| Crystal | Case | Method | Remark | Result |
|---|---|---|---|---|
| clean TiN(100) surface | reaction ZrCp(NMe2)3 → Zr(NMe2)3* + C5H5* (ZrCp(NMe2)3 = (cyclopentadienyl)tris(dimethylamido)zirconium), surface cell area 1.16 nm² | optB88-vdW//r2SCAN+rVV10 | not checked against measurements | E(adsorbed products) − E(separated reactants) -2.10 eV |
| amorphous SiO2 with 4.1 OH per nm² | reaction Co(CO)3(NO) → Co(CO)2(NO)* + CO, 1.45 nm² cell | rev-vdW-DF2//r2SCAN+rVV10 | not checked against measurements; one patch of a glass that a learned potential made; the slab has a lower form | E(adsorbed products) − E(separated reactants) 0.82 eV; reaction energy from the separated reactants to the separated products 0.90 eV; byproduct desorption energy, E_des 0.09 eV |
| Si(100)-(2×1), with one H on each dimer atom | reaction Ru(acac)2(CO)2 → RuC12H14O6* (in which the surface's Si-Si bond parts; Ru(acac)2(CO)2 = bis(acetylacetonato)dicarbonylruthenium), 2.36 nm² cell | rev-vdW-DF2//r2SCAN+rVV10 | not checked against measurements | E(adsorbed products) − E(separated reactants) -0.14 eV |
| Ru(0001) (clean surface) | reaction [C5H14NSi]* + Hf(MeCp)2Me2 → Me* + [C5H14NSi]Hf(MeCp)2Me* (Hf(MeCp)2Me2 = dimethylbis(methylcyclopentadienyl)hafnium) at a full inhibitor layer of (dimethylamino)trimethylsilane (bound by SiMe3(NMe2) → SiC5H14N* + ½ H2; 1.9 per nm²), surface cell area 1.57 nm² | optB88-vdW//r2SCAN+rVV10 | not checked against measurements | E(adsorbed products) − E(separated reactants) -0.13 eV |
| amorphous Ta2O5 surface with an OH density of 4.7 nm⁻² | reaction MoCp2H2 → MoH(C5H5)2* + H* (MoCp2H2 = bis(cyclopentadienyl)dihydridomolybdenum), surface cell area 1.27 nm² | rev-vdW-DF2//r2SCAN+rVV10 | not checked against measurements; one patch of a glass that a learned potential made; the slab has a lower form | E(adsorbed products) − E(separated reactants) -0.09 eV |
| Co(0001) (clean surface) | reaction HfCpCl3 → HfCl3* + C5H5* (HfCpCl3 = trichloro(cyclopentadienyl)hafnium), surface cell area 0.84 nm² | optB88-vdW//r2SCAN+rVV10 | not checked against measurements | E(adsorbed products) − E(separated reactants) -2.17 eV |
| hydroxylated monoclinic ZrO2(-111), with 4.5 bridging OH per nm² | reaction Ru(acac)3 → RuC15H21O6* (in which its C bonds to the surface's O; Ru(acac)3 = tris(acetylacetonato)ruthenium), 1.33 nm² cell | rev-vdW-DF2//r2SCAN+rVV10 | not checked against measurements | E(adsorbed products) − E(separated reactants) -1.08 eV |
| native oxide of molybdenum, modeled as amorphous MoO3 with 4.1 OH per nm² | reaction O-H* + Hf(NMe2)4 → O-Hf(NMe2)3* + HNMe2 (Hf(NMe2)4 = tetrakis(dimethylamido)hafnium) at a full inhibitor layer of pyridine (bound by pyridine → C5H4N* + H*; 2.0 per nm²), surface cell area 1.46 nm² | optB88-vdW//r2SCAN+rVV10 | not checked against measurements; its electronic state is in doubt; one patch of a glass that a learned potential made | reaction energy from the separated reactants to the separated products -1.76 eV |